Simulation summary

harmonic transition-state theory on RPBE//rev-vdW-DF2 run on the reaction Rh(cod)(Cp)* → Rh(Cp)* + cod* on Rh(211) precovered with 7.9 O per nm², 1.78 nm² cell, cod: 1,5-cyclooctadiene (remark: DFT didn't follow the whole path; may be too fast, as any rise to the separated fragments isn't counted) finished: log10 of the reaction probability per collision from the gas (300 °C, if the layer doesn't block it) = -29.4
r2SCAN molecular dynamics run on zinc-blende ZnS(110), with one H2S for each top Zn, a third of them split into SH and H, recoil ejection of H2S from the surface, single 0.8605 eV recoil event, entire H₂S fragment knocked perpendicularly away from the surface, initially held by 1 S–Zn bond with its S atom 0.76 Å lower than the highest atom, lateral cell area 1.22 nm², 0 K finished: magnetic moment within the H2S's atomic spheres (at 24.99 fs) = 0.00 μB, magnetic moment within the H2S's atomic spheres (at 53.59 fs) = 0.00 μB, magnetic moment within the H2S's atomic spheres (at 90.99 fs) = 0.00 μB, magnetic moment within the H2S's atomic spheres (at 137.19 fs) = 0.00 μB, magnetic moment within the H2S's atomic spheres (at 194.39 fs) = 0.00 μB
r2SCAN ΔSCF run on w-aluminium nitride, nearest-neighbor Ca_Al–Ti_Al pair, charge 0, atom: Ca with 4 N at 2.19 to 2.23 Å, part of the defect (remark: such values missed their lab check, which had only other elements) finished: core-level Ca 2p binding-energy shift (relative to Ca on Al's site at charge -1) = 0.69 eV, initial-state part of the Ca 2p shift (relative to Ca on Al's site at charge -1) = 0.72 eV, final-state (screening) part of the Ca 2p shift (relative to Ca on Al's site at charge -1) = -0.03 eV
r2SCAN+rVV10 run on hydroxylated α-Al2O3(0001), with 15.3 bridging OH per nm², band of the symmetric Si-C stretch of CH3 bonded to Si (one mode per cell) at the reacting site before the step O-SiMe3* + TiCl4 → O-TiCl3* + SiMe3Cl (earlier: SiMe3(NMe2) binds at O-H and loses NMe2 as HNMe2), 1.4 nm² cell (remark: not checked against measurements) finished: infrared intensity (per cell, field normal to the surface) = 11 km/mol
rev-vdW-DF2 run on Me-amd* + SiH₃* formation from SiH₃N(C(CH₃)(NCH₃))(CH₃)* on a (0001)-oriented Co surface, Me-amd: N,N'-dimethylacetamidinate (remark: this method missed its lab check; it probably has a faster way to split; only an estimate, as no saddle converged; a reactant or product has no intact minimum) finished: energy of the transition state relative to the gas-phase reactant = -0.31 eV
transition-state theory on r2SCAN+rVV10 run on As₂Se₃ with an amorphous structure, one H2O molecule, single-cell bottleneck, center-to-nearest-atom distance 1.99 Å in the pristine glass, closest approach 2.32 Å between H and Se (remark: not checked against measurements; a learned potential made the glass; may hold only below about 10^3 Pa; one of the path's saddles is unconfirmed, so the barrier may be too low; a lower path may be missing; uncertain by an order of magnitude or more; a real film may be far more permeable) finished: log10 of the permeability in mol/(m s Pa) (that cell's, dilute gas, 25 °C) = -21.4
rev-vdW-DF2//r2SCAN+rVV10 run on clean Ir(111), reaction SiCl4 → SiCl3* + Cl* (dissociative adsorption), A = 1.02 nm² per surface cell (remark: r2SCAN+rVV10 missed its lab check on barriers) finished: activation barrier (from the adsorbed state) = 0.01 eV, transition-state energy (relative to the separated reactants) = -0.83 eV, reverse barrier = 0.84 eV, overall barrier (largest rise from any state to a later one) = 0.01 eV
HSE06//r2SCAN+rVV10 run on Cl adatom on single-layer 1T-SnS₂ (remark: the same calculation in r2SCAN+rVV10 missed its lab check on barriers) finished: hopping diffusion barrier in the easiest direction = 0.446 eV
B3LYP-D4/C-PCM run on third transition state in the aqueous cleavage of the Ge-Ge bond of Ge(OH)-Ge at a corner of a ten-atom cage cut from germanium and capped with H, as on a (111) face (a cluster model of germanium) by water, 3 further explicit waters, in pure water, associative path; at this point: H transfer finished: Ge-Ge distance (bond to the leaving group) = 4.142 Å, magnitude of the imaginary frequency = 607 cm-1
optB88-vdW//rev-vdW-DF2 run on *WBr₅ + *B → *WBr₄ + *BBr on W(110) (remark: the same calculation in rev-vdW-DF2 missed its lab check; close to its periodic image, so may depend on the cell's size; the path's real top is probably higher; only an estimate, as no saddle converged; further bonds break past the saddle) finished: activation barrier from the separately adsorbed reactants = 0.41 eV
HISS + one-dimensional multiphonon theory with HSE06 coupling run on 4H-SiC in P63mc, Ge on Si's site next to Mg on Si's site, on the hexagonal site of Si and the quasi-cubic site of Si, net spin 1 μB at charge -1 and 0 μB at charge -2 (remark: the pair isn't bound at some charges; from an extrapolated curve; other routes probably dominate; such values missed their lab check badly, and real capture can be far faster) finished: direct multiphonon capture cross-section at 300 K (hole capture at charge -2) = 9.2e-17 cm²
harmonic transition-state theory on r2SCAN+rVV10//rev-vdW-DF2 run on dissociation of Co(CH₂CHCH₂)(CO)₃* into Co(CH₂CHCH)(CO)₃* and H* on the Si-terminated CoSi₂(111) surface precovered with 16.1 Si atoms/nm², in-plane cell area 1.49 nm² (remark: the same calculation in rev-vdW-DF2 missed its lab check on clean surfaces' barriers; the barrier may be too low, as DFT didn't follow the whole path; may be too fast, as any rise to the separated fragments isn't counted) finished: log10 of the forward rate constant in s⁻¹ (200 °C) = 7.3, log10 of the forward rate constant in s⁻¹ (300 °C) = 8.3, log10 of the forward rate constant in s⁻¹ (400 °C) = 9.0, log10 of the reaction probability per collision from the gas (300 °C) = -0.2
ωB97M-V/SMD//B3LYP-D4 with no outer waters run on aqueous species Rh(C₃H₄N₂)(H₂O)₅³⁺, octahedral, singlet, ligand bound by 1 ring N, protonated at ring N; ligand, in any protonation state: imidazole finished: Wiberg bond order from Rh to the ligand's ring N = 0.54, lowest Wiberg bond order from Rh to water = 0.27, highest Wiberg bond order from Rh to water = 0.36
HSE06 ΔSCF on r2SCAN geometries run on zinc-blende CdTe in F-43m, Cl on Te's site next to Na on Cd's site, charge 0, atom: Cl with 1 Na at 2.69 Å and 3 Cd at 2.86 to 2.88 Å, part of the defect (remark: such values missed their lab check, which had only other elements) finished: core-level Cl 2p binding-energy shift (relative to Cl on Te's site at charge +1) = -0.08 eV
LAK with a full core hole on r2SCAN geometries run on amorphous In-Ga-Zn-O (In:Ga:Zn = 1:3:2), O atom (of a hydroxyl; neighbours Ga at 1.87 Å (which has 4 O), In at 2.20 Å (5 O); H at 0.975 Å; 0.97 Å from the defect) at interstitial H (charge +1; as a hydroxyl; nearest metals Ga at 2.4 Å, In at 2.6 Å, Ga at 2.7 Å, Zn at 2.9 Å and Ga at 3.2 Å), 1 eV smearing, energy calibration from the experimental ZnO peak position (remark: such values missed their lab check; a learned potential made the glass) finished: onset of the O K-edge absorption (where the cross-section reaches 0.25 Mb) = 533.83 eV, centroid of the O K-edge absorption (over 528 to 548 eV) = 539.44 eV, peak energy of the O K-edge absorption (1st of 3 peaks) = 536.7 eV, peak energy of the O K-edge absorption (2nd of 3 peaks) = 539.8 eV, peak energy of the O K-edge absorption (3rd of 3 peaks) = 546.4 eV
HSE06 hybrid DFT run on rutile tin(IV) oxide, point defect C_O, charge +3, spin 1/2, about C1 symmetry, nucleus: O with 3 Sn at 2.04 to 2.06 Å, 2.67 Å from the atom with the most spin (remark: this charge is never the stable one; a lower, rearranged state exists) finished: isotropic ¹⁷O hyperfine coupling a = -20.0 MHz, axial ¹⁷O hyperfine coupling b (A∥ = a + 2b) = -8.48 MHz, quadrupole coupling eQVzz/h of ¹⁷O = 6.73 MHz, field-gradient asymmetry η = 0.15, net spin on the atom (in its Voronoi cell) = 0.050 electrons, net s spin on the atom (in its PAW sphere) = 0.003 electrons
rev-vdW-DF2//r2SCAN+rVV10 run on clean GaAs(111)B-(2×2) surface, reaction CBr4(g) → CBr3* + Br* (dissociative adsorption) at two atoms of one trimer (bare As and bare As), A = 1.66 nm² per surface cell (remark: not checked against measurements) finished: adsorption energy before reaction (negative if bound) = -0.52 eV, reaction energy (from the separated reactants to the product) = -0.86 eV
optB88-vdW//rev-vdW-DF2 run on reaction Mo(CH2CHCH2)Cp(CO)2* → Mo(CH2CHCH2)Cp(CO)* + CO* on Mo(321) precovered with 6.6 CO per nm², in-plane cell area 1.67 nm² (remark: the same calculation in rev-vdW-DF2 missed its lab check on clean surfaces' barriers; an adsorbate's ring lies on the surface, and has nearly left its metal; the saddle has no imaginary mode on a rigid slab; the saddle is mainly another motion than the bond's breaking) finished: activation barrier from the adsorbed reactant = 0.18 eV
LAK on r2SCAN geometries run on amorphous indium gallium oxide with an atomic In:Ga ratio of 2:1, O atom (bonded to 3 Ga; 2.65 Å from the defect) at an O vacancy holding two H (charge 0; as two H on metals; the missing O was bonded to 2 In and 2 Ga; nearest metals Ga at 2.0 Å, Ga at 2.0 Å, In at 2.6 Å, In at 2.6 Å and Ga at 3.5 Å) (remark: such values missed their lab check; a learned potential made the glass) finished: quadrupole coupling C_Q of ¹⁷O = 4.40 MHz
LAK on r2SCAN geometries run on amorphous In-Ga-Zn-O (In:Ga:Zn = 2:1:2), In atom (neighbours O at 2.06, 2.08, 2.10, 2.15 and 2.26 Å; nearest metal Zn at 3.05 Å; 2.67 Å from the defect) at interstitial H (charge +1; as a hydroxyl; nearest metals Zn at 2.5 Å, In at 2.6 Å, In at 2.7 Å, Zn at 2.9 Å and In at 3.1 Å) (remark: such values missed their lab check, which had only other elements; a learned potential made the glass) finished: quadrupole coupling C_Q of ¹¹⁵In = 183 MHz, field-gradient asymmetry η = 0.77
rev-vdW-DF2 run on α-cristobalite SiO2(101) with 4.9 NH2 per nm², band of the Si-N stretch of NH2 bonded to Hf and Si (2 modes per cell) at the reacting site after the step N-H* + HfCl4 → N-HfCl3* + HCl, 1.6 nm² cell (remark: one of several forms of this termination; the product may have lower forms) finished: mean length of the stretching bonds = 1.752 Å
r2SCAN meta-GGA run on interfacial Mg in the Rh(111)/Ta-TaN(0001) coincidence interface (Ta-terminated TaN, WC structure type), solute replacing Rh, d = 3.3 Å from the interface plane, solute density 1/1.00 nm⁻², coincidence cell 16:13, twist 13.9°, ε(TaN) = 1.5%, 1.5% (remark: not checked against measurements; an idealized interface, with no sites tried inside the TaN) finished: segregation energy from a substitutional site in bulk Rh (negative if bound) = -0.09 eV
transition-state theory on r2SCAN+rVV10 run on GeSe₂ with an amorphous structure, reaction Se-Se + H2S → Se-SH + H-Se of one molecule with one Se-Se bond, at one 2.34 Å bond picked for a low transition state and for a low product, with the attacked Se bonded to 1 Se and 1 Ge, and the leaving Se to 1 Se and 1 Ge at an angle of 101° to the bond (remark: not checked against measurements; a learned potential made the glass; other bonds change too; may be several orders of magnitude too high; a higher saddle may lie on the way; no tunnelling or back reaction) finished: log10 of the rate constant in s⁻¹ (once the molecule is beside the bond, 25 °C) = -7.9
r2SCAN+rVV10 run on hydroxylated anatase TiO2(001), with 4.7 terminal OH per nm², Si atom (in Cl5Si2; bonded to 3 Cl and Si) of the adsorbed product of the step O-H* + Si2Cl6 → O-Si(SiCl3)Cl2* + HCl (SiCl3 = trichlorosilyl), coverage 0.78 per nm² (remark: the real surface's full reconstruction is left out; the product may have lower forms) finished: bond length Si-Cl = 2.04 Å, bond length Si-Si = 2.35 Å, height above the adsorbate-free surface's top heavy atom = 2.2 Å
r2SCAN+rVV10 + transition-state theory with a kT/h prefactor run on •Si≡N3 defect near the interface of Si₃N₄ on polar-face Al₀.₂₅Ga₀.₇₅N, 5.1 Å into the amorphous Si3N4 from interface 2, the N face, (000-1), of Al0.25Ga0.75N against Si3N4, total charge 0, reaction: Si• + NH3 → Si-NH2 + H (remark: one path at one site in one model; the bonds that change differ from those named; not checked against measurements) finished: log10 of the zero-point-corrected reverse rate per second (at 125 °C) = 9.3, log10 of the zero-point-corrected reverse rate per second (at 400 °C) = 11.0
r2SCAN+rVV10 run on B1-phase ZnO with Li occupying 8.33% and B occupying 8.33% of cation sites, fully relaxed Zn₄₀Li₄B₄O₄₈ supercell, one special quasi-random structure finished: effective coordination number of Zn = 5.5, mean bond length of Zn = 2.103 Å, effective coordination number of B = 3.0, mean bond length of B = 1.393 Å, effective coordination number of Li = 5.1, mean bond length of Li = 2.091 Å
rev-vdW-DF2 run on bare Cu(100), band of the symmetric N-C stretch of CH3 bonded to N (one mode per cell) at the reacting site after the step SiMe3(NMe2) → SiMe3* + NMe2*, 1.0 nm² cell (remark: the product may have lower forms) finished: mean length of the stretching bonds = 1.468 Å
r2SCAN+rVV10 with HSE06 band edges run on cubic ordered In₀.₇₅Al₀.₂₅As in P-43m, point defect Agᵢ, ordered compound, μi set to the pure elements (remark: a lower state may be missing; not checked against measurements) finished: formation energy with Fermi level in mid gap = 1.17 eV, most stable charge with Fermi level in mid gap = 1 e
ωB97M-V/SMD//B3LYP-D4 run on GeH₂(GeH₃)-GeH₃ + HO₂⁻ reaction (aqueous Ge-Ge oxidation, cluster model of Ge), extra explicit H2O: 2, etchant: 1 mol/L, mechanism: one-step oxidation (remark: this method missed its lab check; the change with temperature is unreliable; ωB97M-V's barriers for Ge and SiGe are far above those from measured etch rates) finished: Gibbs energy barrier at 80 °C (largest rise from the reactants or any minimum reached first) = 131.0 kJ/mol, log10 of the Eyring rate per bond in s⁻¹ (80 °C, 1 mol/L of etchant) = -6.5
HSE06 hybrid DFT run on 2H-WS2 in P63/mmc, C on S's site next to a vacancy of S, 2H polytype, at the measured lattice, charge -1, Cs but nearly C3v symmetry, local vibrational mode: the highest of 3 finished: harmonic wavenumber = 784 cm-1
r2SCAN on HSE06 geometries run on hexagonal lanthanum sesquioxide, point defect C_O, charge 0, spin 1, on the O site with 6 La at a mean 2.73 Å, about C2h symmetry, nucleus: La with 6 O at 2.34 to 2.74 Å and 1 C at 2.80 Å, 2.8 Å from the atom with the most spin, mean of 2 alike finished: net spin on the atom (in its Voronoi cell) = 0.018 electrons
rev-vdW-DF2 run on bare Re(0001), ordered monolayer of the carboxylic acid C19H38O2 (R-COOH → RCOO* + ½ H2, R = octadecyl), 4.36 molecules per nm², 2 per cell (remark: this kind of calculation missed its lab check; such changes were mostly too negative) finished: change in work function on coating = -1.70 eV